Compound	Space group	Theory	Remark	ΔE vs. I-4 order [meV/atom]
orthorhombic indium gallium aluminum nitride In2GaAlN4	Ama2, #40	MS2	doubtful: it includes the strain energy of another functional's geometry	34.35